Computed values

Br2La (No. 160), under biaxial strain of -1.2% in the (0001) plane by rVV10 (remark: doubtful: the average over energy may be far from the value at the Fermi level itself, and can even change the other way) -> N(E) within ~0.2 eV of EF 1.492 states/eV per atom
ordered Si0.5Ge0.375Sn0.125 (No. 8), under biaxial strain of -2% in the (001) plane by r²SCAN -> N(E) within ~0.2 eV of EF 0.018 states/eV per atom, E_strain 8.356 meV per atom, average in-plane stress (tensile positive) -2.926 GPa
CSi3 (No. 42) by mBEEF -> N(E) within ~0.2 eV of EF 0.051 states/eV per atom
GaSSb3Te5 (No. 160) by rVV10 -> N(E) within ~0.2 eV of EF 0.163 states/eV per atom
GeNi3Si2 (No. 99), constrained to the PtNi3Si2 lattice by LDA -> N(E) within ~0.2 eV of EF 0.439 states/eV per atom
Sb2SnTi6 (No. 189) by WC (remark: doubtful: the average over energy may be far from the value at the Fermi level itself, and can even change the other way) -> N(E) within ~0.2 eV of EF 0.708 states/eV per atom
AgInGa2 (Pmm2), on the lattice of AgInSn2 by r²SCAN (remark: doubtful) -> N(E) within ~0.2 eV of EF 0.493 states/eV per atom, Fermi-surface average of vF 7.471 10⁵ m/s
CuLaSi2 (No. 166) by AM05 -> N(E) within ~0.2 eV of EF 0.278 states/eV per atom, Fermi-surface average of vF 5.067 10⁵ m/s
IrRuSc2 (No. 123) by HSEsol -> N(E) within ~0.2 eV of EF 0.349 states/eV per atom, Fermi-surface average of vF 8.147 10⁵ m/s
CoNiSe2 (No. 166) by HSE06 -> N(E) within ~0.2 eV of EF 0.058 states/eV per atom, DOS spin polarization near EF -77.95 %, largest single-site spin moment (m_max) 0.916 μB
FrPdSe2 (Cmcm) by r2SCAN+D3(BJ) (remark: doubtful: it relaxed to a cell whose proportions differ from the given one's by over 8%) -> N(E) within ~0.2 eV of EF 0.853 states/eV per atom
ordered BaZn2Al0.5Ga0.5Pb (No. 38) by PBEsol (remark: doubtful) -> N(E) within ~0.2 eV of EF 0.376 states/eV per atom
Zr2InN (P63/mmc), +2% biaxial strain in the (11-20) plane by optB86b-vdW -> N(E) within ~0.2 eV of EF 0.428 states/eV per atom
MoS4V (No. 38) by LDA -> N(E) within ~0.2 eV of EF 0.524 states/eV per atom
AgAlSc2 (No. 123), constrained to the Sc2CuAl lattice by AM05 -> N(E) within ~0.2 eV of EF 0.688 states/eV per atom, Fermi-surface average of vF 3.008 10⁵ m/s
LiNiH3 (Pm-3m) by WC -> N(E) within ~0.2 eV of EF 0.140 states/eV per atom